Computed values

AlCuNi2 (P3m1, no. 156)
functional: revPBE
density of states within about 0.4 eV of the Fermi level: 0.606 states/eV per atom